First-principles data

When one Ne atom in bond-switch-generated a-SiO2 of normal density (at one cell's bottleneck, in a ring of 7 Si and 7 O atoms, centred 2.23 Å from the nearest atom of the undisturbed glass, closest contact Ne to O 2.44 Å) is calculated with transition-state theory on r2SCAN+rVV10 (remark: this method missed its lab check on average over such films; the glass is a bond-switching model; uncertain by an order of magnitude or more; this model of silica is too open, and so too permeable), the log10(P in mol/m/s/Pa) for the given cell, dilute-gas regime, 25 °C is -18.6, the log10(P in mol/m/s/Pa) for the given cell, dilute-gas regime, 200 °C is -16.8, the log10(P in mol/m/s/Pa) for the given cell, dilute-gas regime, 400 °C is -15.9 and the log10(P in mol/m/s/Pa) for the given cell, dilute-gas regime, 900 °C is -14.9.
We ran transition-state theory on PBE0-D3(BJ) on r2SCAN+rVV10 geometries on one Ar atom in Al2SiO5 (amorphous) (remark: not checked against measurements; a learned potential made the glass; uncertain by an order of magnitude or more; a real film may be far more permeable) and found that its base-10 logarithm of the dilute-gas permeability P in mol/(m s Pa) at 25 °C, median across 5 cells is -63.6, its base-10 logarithm of the dilute-gas permeability P in mol/(m s Pa) at 200 °C, median across 5 cells is -45.4, its base-10 logarithm of the dilute-gas permeability P in mol/(m s Pa) at 400 °C, median across 5 cells is -36.2 and its base-10 logarithm of the dilute-gas permeability P in mol/(m s Pa) at 900 °C, median across 5 cells is -26.9.
We ran transition-state theory on r2SCAN+rVV10 on one N2 molecule in B- and P-doped silica glass with B:P:Si = 3:2:14 (simulated as Si28B6P4O75) (remark: not checked against measurements; the glass is a bond-switching model; uncertain by an order of magnitude or more; a real film may be far more permeable) and found that its base-10 logarithm of the dilute-gas permeability P in mol/(m s Pa) at 25 °C, median across 5 cells is -31.4, its base-10 logarithm of the dilute-gas permeability P in mol/(m s Pa) at 200 °C, median across 5 cells is -25.3, its base-10 logarithm of the dilute-gas permeability P in mol/(m s Pa) at 400 °C, median across 5 cells is -22.1 and its base-10 logarithm of the dilute-gas permeability P in mol/(m s Pa) at 900 °C, median across 5 cells is -18.8.
When one Ne atom in sp²-bonded a-BN (at one cell's bottleneck, in a ring of 8 B and 8 N atoms, centred 2.15 Å from the nearest atom of the undisturbed glass, closest contact Ne to N 2.33 Å) is calculated with transition-state theory on r2SCAN+rVV10 (remark: not checked against measurements; the glass is a bond-switching model; uncertain by an order of magnitude or more; a real film may be far more permeable), the log10(P in mol/m/s/Pa) for the given cell, dilute-gas regime, 25 °C is -24.9, the log10(P in mol/m/s/Pa) for the given cell, dilute-gas regime, 200 °C is -20.8 and the log10(P in mol/m/s/Pa) for the given cell, dilute-gas regime, 400 °C is -18.7.
We ran transition-state theory on rev-vdW-DF2 on r2SCAN+rVV10 geometries on one H2 molecule in HfO2 (amorphous) (remark: not checked against measurements; a learned potential made the glass; for the intact gas, which may also react with the glass; uncertain by an order of magnitude or more; a real film may be far more permeable; in some cells the gas reacts beyond the saddle, or a lower path may be missing) and found that its base-10 logarithm of the dilute-gas permeability P in mol/(m s Pa) at 25 °C, median across 5 cells is -50.5, its base-10 logarithm of the dilute-gas permeability P in mol/(m s Pa) at 200 °C, median across 5 cells is -37.0 and its base-10 logarithm of the dilute-gas permeability P in mol/(m s Pa) at 400 °C, median across 5 cells is -30.1.
When one He atom in SiOCN (amorphous, 11 at% H, model formula Si40O40N18C10H14) (at one cell's bottleneck, in a ring of 11 Si, 2 C, 2 N and 7 O atoms, centred 2.25 Å from the nearest atom of the undisturbed glass, closest contact He to H 2.28 Å) is calculated with transition-state theory on r2SCAN+rVV10 (remark: not checked against measurements; the glass is a bond-switching model; uncertain by an order of magnitude or more; a real film may be far more permeable), the log10(P in mol/m/s/Pa) for the given cell, dilute-gas regime, 25 °C is -13.4, the log10(P in mol/m/s/Pa) for the given cell, dilute-gas regime, 200 °C is -13.1 and the log10(P in mol/m/s/Pa) for the given cell, dilute-gas regime, 400 °C is -13.0.
When one NH3 molecule in amorphous SiN:H network in which H makes up 20% of the atoms (Si44N62H26 cell) (at one cell's bottleneck, in a ring of 6 Si and 6 N atoms, centred 0.63 Å from the nearest atom of the undisturbed glass, closest contact H to N 1.76 Å) is calculated with transition-state theory on r2SCAN+rVV10 (remark: not checked against measurements; the glass is a bond-switching model; may hold only below about 10^0 Pa; for the intact gas, which may also react with the glass; uncertain by an order of magnitude or more; a real film may be far more permeable), the log10(P in mol/m/s/Pa) for the given cell, dilute-gas regime, 25 °C is -45.0.
When one Ne atom in Si4O5N2 (amorphous) is calculated with transition-state theory on rev-vdW-DF2 on r2SCAN+rVV10 geometries (remark: not checked against measurements; a learned potential made the glass; uncertain by an order of magnitude or more; a real film may be far more permeable; in some cells the top is approximate, as no saddle converged, or the barrier is only a lower bound for its path), the base-10 logarithm of the dilute-gas permeability P in mol/(m s Pa) at 25 °C, median across 5 cells is -27.4, the base-10 logarithm of the dilute-gas permeability P in mol/(m s Pa) at 200 °C, median across 5 cells is -22.3, the base-10 logarithm of the dilute-gas permeability P in mol/(m s Pa) at 400 °C, median across 5 cells is -19.7 and the base-10 logarithm of the dilute-gas permeability P in mol/(m s Pa) at 900 °C, median across 5 cells is -17.0.
We ran transition-state theory on rev-vdW-DF2 on r2SCAN+rVV10 geometries on one NH3 molecule in low-k organosilicate glass (SiCOH) with a 1:3 CH3:Si ratio (Si30C10O55H30 supercell) (remark: not checked against measurements; the glass is a bond-switching model; uncertain by an order of magnitude or more; a real film may be far more permeable; in some cells what the saddle joins is unconfirmed, or a lower path may be missing, or the top is approximate, as no saddle converged) and found that its base-10 logarithm of the dilute-gas permeability P in mol/(m s Pa) at 200 °C, median across 5 cells is -19.2 and its base-10 logarithm of the dilute-gas permeability P in mol/(m s Pa) at 400 °C, median across 5 cells is -17.8.
We ran transition-state theory on r2SCAN+rVV10 on one Xe atom in amorphous SiO2 containing one OH for every six silicon atoms (simulated as Si36O75H6) (at one cell's bottleneck, centred 1.1 Å from the nearest atom of the undisturbed glass, closest contact Xe to H 2.69 Å) (remark: not checked against measurements; the glass is a bond-switching model; uncertain by an order of magnitude or more; a real film may be far more permeable) and found that its log10(P in mol/m/s/Pa) for the given cell, dilute-gas regime, 25 °C is -37.4, its log10(P in mol/m/s/Pa) for the given cell, dilute-gas regime, 200 °C is -28.9 and its log10(P in mol/m/s/Pa) for the given cell, dilute-gas regime, 400 °C is -24.5.
When one triplet O2 molecule in methyl-terminated OSG (SiCOH) with Me/Si ≈ 0.67 (Si27C18O45H54 cell) is calculated with transition-state theory on r2SCAN+rVV10 (remark: not checked against measurements; the glass is a bond-switching model; the search can miss sites where the gas takes an electron or reacts; uncertain by an order of magnitude or more; a real film may be far more permeable; in some cells what the saddle joins is unconfirmed, or the top is approximate, as no saddle converged, or the gas only turns or shifts at the saddle), the base-10 logarithm of the dilute-gas permeability P in mol/(m s Pa) at 25 °C, median across 5 cells is -16.3, the base-10 logarithm of the dilute-gas permeability P in mol/(m s Pa) at 200 °C, median across 5 cells is -15.6 and the base-10 logarithm of the dilute-gas permeability P in mol/(m s Pa) at 400 °C, median across 5 cells is -15.0.
When one HF molecule in 7 at.% F-doped silica glass (SiOF) modeled as Si36F8O68 (at one cell's bottleneck, in a ring of 8 Si and 8 O atoms, centred 2.23 Å from the nearest atom of the undisturbed glass, closest contact H to O 1.76 Å) is calculated with transition-state theory on r2SCAN+rVV10 (remark: not checked against measurements; the glass is a bond-switching model; may hold only below about 10^4 Pa; uncertain by an order of magnitude or more; a real film may be far more permeable), the log10(P in mol/m/s/Pa) for the given cell, dilute-gas regime, 25 °C is -13.5.
When one triplet O2 molecule in amorphous SiCN:H dielectric whose H atomic fraction is 39% (represented by Si36N22C28H54) (at one cell's bottleneck, in a ring of 13 Si, 10 C and 3 N atoms, centred 1.84 Å from the nearest atom of the undisturbed glass, closest contact O to H 2.18 Å) is calculated with transition-state theory on r2SCAN+rVV10 (remark: not checked against measurements; the glass is a bond-switching model; the search can miss sites where the gas takes an electron or reacts; uncertain by an order of magnitude or more; a real film may be far more permeable), the log10(P in mol/m/s/Pa) for the given cell, dilute-gas regime, 25 °C is -20.0, the log10(P in mol/m/s/Pa) for the given cell, dilute-gas regime, 200 °C is -18.1 and the log10(P in mol/m/s/Pa) for the given cell, dilute-gas regime, 400 °C is -17.1.
When one CO2 molecule in phosphorus-doped oxide (PSG) with 1 P per 8 Si (Si32P4O74 cell) is calculated with transition-state theory on r2SCAN on r2SCAN+rVV10 geometries (remark: not checked against measurements; the glass is a bond-switching model; uncertain by an order of magnitude or more; a real film may be far more permeable; in some cells what the saddle joins is unconfirmed, or the barrier is only a lower bound for its path), the base-10 logarithm of the dilute-gas permeability P in mol/(m s Pa) at 200 °C, median across 5 cells is -27.3, the base-10 logarithm of the dilute-gas permeability P in mol/(m s Pa) at 400 °C, median across 5 cells is -23.9 and the base-10 logarithm of the dilute-gas permeability P in mol/(m s Pa) at 900 °C, median across 5 cells is -20.3.
When one CH4 molecule in Si22C22O33H66 supercell representing low-k OSG (SiCOH) with one terminal methyl per Si is calculated with transition-state theory on PBE0-D3(BJ) on r2SCAN+rVV10 geometries (remark: not checked against measurements; the glass is a bond-switching model; uncertain by an order of magnitude or more; a real film may be far more permeable; in some cells what the saddle joins is unconfirmed, or the top is approximate, as no saddle converged, or the gas only turns or shifts at the saddle, or a lower path may be missing, or one of the path's saddles is unconfirmed, so the barrier may be too low), the base-10 logarithm of the dilute-gas permeability P in mol/(m s Pa) at 25 °C, median across 5 cells is -20.3, the base-10 logarithm of the dilute-gas permeability P in mol/(m s Pa) at 200 °C, median across 5 cells is -18.0 and the base-10 logarithm of the dilute-gas permeability P in mol/(m s Pa) at 400 °C, median across 5 cells is -16.8.
We ran transition-state theory on r2SCAN+rVV10 on one CO molecule in a-SiC:H with 42 at.% H (modeled as Si40C44H60) (at one cell's bottleneck, in a ring of 9 Si and 9 C atoms, centred 1.53 Å from the nearest atom of the undisturbed glass, closest contact C to H 1.86 Å) (remark: not checked against measurements; the glass is a bond-switching model; for the intact gas, which may also react with the glass; a lower path may be missing; uncertain by an order of magnitude or more; a real film may be far more permeable) and found that its log10(P in mol/m/s/Pa) for the given cell, dilute-gas regime, 25 °C is -48.3, its log10(P in mol/m/s/Pa) for the given cell, dilute-gas regime, 200 °C is -36.3 and its log10(P in mol/m/s/Pa) for the given cell, dilute-gas regime, 400 °C is -30.2.
When one triplet O2 molecule in H-free amorphous silicon oxycarbide with 9 at.% C (Si42C10O64 model) is calculated with transition-state theory on PBE0-D3(BJ) on r2SCAN+rVV10 geometries (remark: not checked against measurements; the glass is a bond-switching model; the search can miss sites where the gas takes an electron or reacts; uncertain by an order of magnitude or more; a real film may be far more permeable; in some cells the barrier is only a lower bound for its path), the base-10 logarithm of the dilute-gas permeability P in mol/(m s Pa) at 25 °C, median across 5 cells is -23.2, the base-10 logarithm of the dilute-gas permeability P in mol/(m s Pa) at 200 °C, median across 5 cells is -20.2, the base-10 logarithm of the dilute-gas permeability P in mol/(m s Pa) at 400 °C, median across 5 cells is -18.6 and the base-10 logarithm of the dilute-gas permeability P in mol/(m s Pa) at 900 °C, median across 5 cells is -16.8.
We ran transition-state theory on rev-vdW-DF2 on r2SCAN+rVV10 geometries on one HCl molecule in hydrogenated amorphous silicon carbonitride (SiCN:H) with 21% H (modelled as Si46N32C26H28) (remark: not checked against measurements; the glass is a bond-switching model; for the intact gas, which may also react with the glass; may be too low, as a cell with no path isn't counted; uncertain by an order of magnitude or more; a real film may be far more permeable) and found that its log10 of the permeability in mol/(m s Pa) (dilute gas, 200 °C, median from one cell) is -25.3 and its log10 of the permeability in mol/(m s Pa) (dilute gas, 400 °C, median from one cell) is -22.2.
We ran transition-state theory on r2SCAN+rVV10 on one H2 molecule in Al3O3N (amorphous) (at one cell's bottleneck, in a ring of 5 Al, 1 N and 4 O atoms, centred 1.59 Å from the nearest atom of the undisturbed glass, closest contact H to O 1.40 Å) (remark: not checked against measurements; a learned potential made the glass; for the intact gas, which may also react with the glass; uncertain by an order of magnitude or more; a real film may be far more permeable) and found that its log10(P in mol/m/s/Pa) for the given cell, dilute-gas regime, 25 °C is -48.4, its log10(P in mol/m/s/Pa) for the given cell, dilute-gas regime, 200 °C is -35.6 and its log10(P in mol/m/s/Pa) for the given cell, dilute-gas regime, 400 °C is -29.1.
When one CO molecule in amorphous SiBCN with 8% H (modelled as Si28B24N54C8H10) is calculated with transition-state theory on r2SCAN on r2SCAN+rVV10 geometries (remark: not checked against measurements; the glass is a bond-switching model; for the intact gas, which may also react with the glass; may be too low, as a cell with no path isn't counted; uncertain by an order of magnitude or more; a real film may be far more permeable), the base-10 logarithm of the dilute-gas permeability P in mol/(m s Pa) at 200 °C, median across 4 cells is -29.3 and the base-10 logarithm of the dilute-gas permeability P in mol/(m s Pa) at 400 °C, median across 4 cells is -25.2.
When one H2O molecule in a-C:H (36 at.% H, C96H54) (at one cell's bottleneck, in a ring of 28 C atoms, centred 1.41 Å from the nearest atom of the undisturbed glass, closest contact H to C 1.91 Å) is calculated with transition-state theory on r2SCAN+rVV10 (remark: not checked against measurements; the glass is a bond-switching model; for the intact gas, which may also react with the glass; uncertain by an order of magnitude or more; a real film may be far more permeable), the log10(P in mol/m/s/Pa) for the given cell, dilute-gas regime, 200 °C is -25.9 and the log10(P in mol/m/s/Pa) for the given cell, dilute-gas regime, 400 °C is -22.6.
We ran transition-state theory on r2SCAN+rVV10 on one H2O molecule in amorphous SiO_x (x = 1.5) in a supercell of composition Si44O66 (at one cell's bottleneck, in a ring of 6 Si and 6 O atoms, centred 2.13 Å from the nearest atom of the undisturbed glass, closest contact H to O 1.79 Å) (remark: not checked against measurements; the glass is a bond-switching model; uncertain by an order of magnitude or more; a real film may be far more permeable) and found that its log10(P in mol/m/s/Pa) for the given cell, dilute-gas regime, 200 °C is -23.4, its log10(P in mol/m/s/Pa) for the given cell, dilute-gas regime, 400 °C is -21.0 and its log10(P in mol/m/s/Pa) for the given cell, dilute-gas regime, 900 °C is -18.4.
We ran transition-state theory on r2SCAN+rVV10 on one Ar atom in amorphous SiO_x (x = 1.75) in a supercell of composition Si40O70 (at one cell's bottleneck, in a ring of 7 Si and 6 O atoms, centred 2.17 Å from the nearest atom of the undisturbed glass, closest contact Ar to O 2.62 Å) (remark: not checked against measurements; the glass is a bond-switching model; may hold only below about 10^5 Pa; uncertain by an order of magnitude or more; a real film may be far more permeable) and found that its log10(P in mol/m/s/Pa) for the given cell, dilute-gas regime, 25 °C is -38.3.